First-principles data

According to PW91, wurtzite InN (P63mc) (+1.5% biaxial strain in the (0001) plane) (remark: doubtful: the gap is so narrow that the bands may be crossed or inverted) has a calculated smallest direct gap of 0.049 eV. Measurements on unstrained InN (wurtzite, P63mc) find a band gap of 0.7 eV (298 K, approximate).